CH4 on GaN(10-10) where each outermost Ga holds one OH and each outermost N holds one H, coverage 1.01 per nm², intact | RPBE-D3//r2SCAN+rVV10 (remark: not checked against measurements) | binding energy to the surface (negative if bound) -0.20 eV
CH4 adsorbed on the clean Ru(10-10) surface, coverage 1.09 per nm², intact | rev-vdW-DF2 (remark: the same calculation in r2SCAN+rVV10 missed its lab check) | binding energy to the surface (negative if bound) -0.25 eV
adsorbed SiH2I2 on Si-terminated NiSi2(111) carrying 15.6 pre-adsorbed Ni per nm², 1.15 nm² cell | rev-vdW-DF2 (remark: this method missed its lab check on clean surfaces; an adsorbed state may be short-lived; it may split as it lands) | ΔE_ads (negative for stable adsorption) -2.64 eV
(CH3)3CNH2 on the (110) surface of molybdenum precovered with 5.3 bromine atoms per nm², 1.12 nm² cell | rev-vdW-DF2 (remark: this method missed its lab check on clean surfaces; the layer rearranges into a higher form than its reference, and a lower one may exist) | ΔE_ads (negative for stable adsorption) -0.95 eV | shift in adsorption energy vs. the clean surface (positive if weaker) 0.39 eV
Al-terminated θ-CuAl2(001) precovered with 3.3 dmap per nm², with CH3 adsorbed, 1.83 nm² cell, dmap: 1-dimethylamino-2-propoxide | optB88-vdW//rev-vdW-DF2 (remark: the same calculation in rev-vdW-DF2 missed its lab check on clean surfaces) | ΔE_ads (negative for stable adsorption) -2.32 eV
cyclic adsorbate cyclo[CH2CH2CH2CHCH] on a Rh(100) slab | optB88-vdW//rev-vdW-DF2 (remark: the same calculation in rev-vdW-DF2 missed its lab check) | ΔE_ads (negative for stable adsorption) -1.51 eV | formation energy w.r.t. CH4(g) + H2(g) 3.29 eV
CH3F–TiSi2(131) adsorption system (Strukturbericht C54 substrate, Si/Ti termination, Miller indices in the a < b < c setting) | r2SCAN+rVV10//rev-vdW-DF2 (remark: the same calculation in rev-vdW-DF2 missed its lab check) | ΔE_ads (negative for stable adsorption) -0.92 eV | formation energy taking CH4(g), HF(g) and H2(g) as reference states 0.28 eV
Ni(CO)4 adsorbed on Ni/Si-terminated NiSi(111) precovered with 4.3 I per nm², 1.16 nm² cell | RPBE//rev-vdW-DF2 (remark: the same calculation in rev-vdW-DF2 missed its lab check on clean surfaces) | ΔE_ads (negative for stable adsorption) 0.23 eV
CH3 adsorbed on Si-terminated IrSi(011) (axes b < a < c) precovered with 2.5 CH2CHCH2 per nm², 1.57 nm² cell | optB88-vdW//rev-vdW-DF2 (remark: the same calculation in rev-vdW-DF2 missed its lab check on clean surfaces; the layer rearranges into a higher form than its reference, and a lower one may exist) | ΔE_ads (negative for stable adsorption) -2.36 eV | shift in adsorption energy vs. the clean surface (positive if weaker) 0.29 eV
AlMe2(OiPr) adsorbed on Si(100)-(2×1), with one NH2 and one H on each dimer, and every NH2 on the same side of the row, coverage 0.85 per nm², intact | r2SCAN+rVV10 (remark: not checked against measurements; counts from the monomer, though the vapour can be largely dimers) | binding energy to the surface (negative if bound) -1.58 eV
CF4 adsorbed on fluorinated rutile TiO2(110), with 5.2 terminal F and 5.2 bridging F per nm², coverage 0.87 per nm², intact | rev-vdW-DF2//r2SCAN+rVV10 (remark: not checked against measurements; depends on the slab's thickness; the surface is metastable, as it has a lower form) | binding energy to the surface (negative if bound) -0.14 eV
W(CH3)6/CH3-covered tetragonal WSi2(112) (Si-terminated, 4.8 CH3/nm²), 1.24 nm² cell | RPBE//rev-vdW-DF2 (remark: the same calculation in rev-vdW-DF2 missed its lab check on clean surfaces) | ΔE_ads (negative for stable adsorption) 0.16 eV | shift in adsorption energy vs. the clean surface (positive if weaker) -0.21 eV
GeH4/Ge(100)-(2×1) with OH and H on opposite ends of each dimer and every OH on the same side of the row, coverage 0.78 per nm², intact | rev-vdW-DF2//r2SCAN+rVV10 (remark: not checked against measurements) | binding energy to the surface (negative if bound) -0.26 eV
HCl adsorbed on Si-terminated TaSi2(10-12) precovered with 5.9 Si per nm², 1.53 nm² cell | optB88-vdW//rev-vdW-DF2 (remark: the same calculation in rev-vdW-DF2 missed its lab check on clean surfaces; the search may have missed a lower arrangement of the layer) | ΔE_ads (negative for stable adsorption) -0.32 eV | shift in adsorption energy vs. the clean surface (positive if weaker) -0.04 eV
atomic N adsorbed on β-Si3N4(0001) with 6.0 Si-H and 6.0 NH per nm², coverage 0.67 per nm² | HSE06-D3//r2SCAN+rVV10 (remark: not checked against measurements; at best metastable, as a reacted form is lower in r2SCAN+rVV10; a bond of the surface opens) | binding energy to the surface (negative if bound) -1.89 eV | adsorption energy relative to ½ N2 3.02 eV
AlCl adsorbed on Al/Cu-terminated η2-CuAl (001) (b < c < a axis convention) | rev-vdW-DF2 (remark: this method missed its lab check) | ΔE_ads (negative for stable adsorption) -1.90 eV | formation energy referenced to solid Al and gas-phase HCl and H2 -1.51 eV
PH3 on the (111) face of fluorinated bixbyite In2O3 with 10.1 F/nm², coverage 0.56 per nm², intact | RPBE-D3//r2SCAN+rVV10 (remark: not checked against measurements; electrons probably enter the slab's conduction band, so it's sensitive to the cell and method; a lower structure may have been missed; one of several forms of this termination) | binding energy to the surface (negative if bound) -0.61 eV
IrCl3 adsorbed on Ir(111) already carrying 4.8 C2H5 adsorbates per square nanometre, 1.03 nm² cell | RPBE//rev-vdW-DF2 (remark: the same calculation in rev-vdW-DF2 missed its lab check on clean surfaces) | ΔE_ads (negative for stable adsorption) -1.27 eV
TiCl3 adsorbed on Si/Ti-terminated Ti5Si3(0001) | optB88-vdW//rev-vdW-DF2 (remark: the same calculation in rev-vdW-DF2 missed its lab check; the program warned about an electronic state) | ΔE_ads (negative for stable adsorption) -4.25 eV | formation energy referenced to solid Ti and gas-phase HCl and H2 -7.16 eV
atomic I adsorbed on Co/Si-terminated CoSi(100) precovered with 5.1 I per nm², 1.17 nm² cell | rev-vdW-DF2 (remark: this method missed its lab check on clean surfaces; the layer rearranges into a higher form than its reference, and a lower one may exist; the search may have missed a lower arrangement of the layer) | ΔE_ads (negative for stable adsorption) -1.42 eV | shift in adsorption energy vs. the clean surface (positive if weaker) 1.29 eV
additional Cl atom adsorbed on the Si-terminated (110) surface of Mo3Si carrying 4.4 preadsorbed Cl per nm², 1.35 nm² cell | optB88-vdW//rev-vdW-DF2 (remark: the same calculation in rev-vdW-DF2 missed its lab check on clean surfaces) | ΔE_ads (negative for stable adsorption) -3.39 eV | shift in adsorption energy vs. the clean surface (positive if weaker) -0.08 eV
NF3 adsorbed on aminated monoclinic HfO2 (001) with surface densities of 3.8 bridging NH2 and 3.8 bridging OH per nm², coverage 0.95 per nm², intact | r2SCAN+rVV10 (remark: not checked against measurements; the surface is metastable, as it has a lower form; at best metastable, as a reacted form is lower in r2SCAN+rVV10) | binding energy to the surface (negative if bound) -0.39 eV
Ti(NMe2)4 adsorbed on fluorinated bixbyite Y2O3(111), with 3.1 bridging F per nm², coverage 0.52 per nm², intact | r2SCAN+rVV10 (remark: not checked against measurements) | binding energy to the surface (negative if bound) -2.06 eV
AlCl2F on Al-terminated ZrAl3(110) with the ZrAl₃-type (D0₂₃) structure | optB88-vdW//rev-vdW-DF2 (remark: the same calculation in rev-vdW-DF2 missed its lab check) | ΔE_ads (negative for stable adsorption) -2.30 eV | E_form using solid Al and HCl, HF and H2 gases as references -5.85 eV
1,1,1,5,5,5-hexafluoro-2,4-pentanedione (enol tautomer) adsorbed on bare GaAs(110), coverage 0.74 per nm², intact | RPBE-D3//r2SCAN+rVV10 (remark: the same calculation in r2SCAN+rVV10 missed its lab check) | binding energy to the surface (negative if bound) -0.41 eV
RhF6 adsorbed on Si-terminated MnP-type RhSi(011) (axes b < a < c) precovered with 7.6 CH3 per nm², 1.58 nm² cell | RPBE//rev-vdW-DF2 (remark: the same calculation in rev-vdW-DF2 missed its lab check on clean surfaces; the layer rearranges into a higher form than its reference, and a lower one may exist; the search may have missed a lower arrangement of the layer) | ΔE_ads (negative for stable adsorption) -2.73 eV
SiCl4 adsorbed on Si-terminated CoSi2(111) precovered with 6.3 CH2CHCH2 per nm², 1.12 nm² cell | optB88-vdW//rev-vdW-DF2 (remark: the same calculation in rev-vdW-DF2 missed its lab check on clean surfaces; the surface itself rearranges; the search may have missed a lower arrangement of the layer) | ΔE_ads (negative for stable adsorption) -0.62 eV | shift in adsorption energy vs. the clean surface (positive if weaker) -0.11 eV
adsorbed PF3 on the Mo–Si-terminated t-MoSi2(110) surface (t = tetragonal) | rev-vdW-DF2 (remark: this method missed its lab check) | ΔE_ads (negative for stable adsorption) -1.75 eV | formation energy taking HF(g), PH3(g) and H2(g) as reference states -3.15 eV
H2 adsorbed on Ru/Si-terminated CsCl-type RuSi(110) precovered with 8.2 Cl per nm², 0.97 nm² cell | optB88-vdW//rev-vdW-DF2 (remark: the same calculation in rev-vdW-DF2 missed its lab check on clean surfaces; the layer rearranges into a higher form than its reference, and a lower one may exist; the layer has a lower arrangement that the search missed; the search may have missed a lower arrangement of the layer) | ΔE_ads (negative for stable adsorption) -0.25 eV | shift in adsorption energy vs. the clean surface (positive if weaker) 0.01 eV
pyridine adsorbed on chlorinated α-Al2O3(0001), with 5.1 terminal Cl and 5.1 bridging OH per nm², coverage 0.73 per nm², intact | RPBE-D3//r2SCAN+rVV10 (remark: not checked against measurements; at best metastable, as a reacted form is lower in r2SCAN+rVV10) | binding energy to the surface (negative if bound) -0.92 eV
WCl5 on the (101) surface of α-cristobalite SiO2 carrying 4.9 F atoms per nm², coverage 0.61 per nm², intact | rev-vdW-DF2//r2SCAN+rVV10 (remark: not checked against measurements) | binding energy to the surface (negative if bound) -0.33 eV
AlH(CH3)2_ad on the RhAl(110) facet terminated by both Al and Rh and already bearing Cl adatoms at an areal density of 5.9 nm⁻², 1.01 nm² cell | RPBE//rev-vdW-DF2 (remark: the same calculation in rev-vdW-DF2 missed its lab check on clean surfaces; a bond is so stretched that an adsorbate may be little more than its pieces; the layer rearranges into a higher form than its reference, and a lower one may exist; it may split as it lands) | ΔE_ads (negative for stable adsorption) -0.97 eV | shift in adsorption energy vs. the clean surface (positive if weaker) 0.72 eV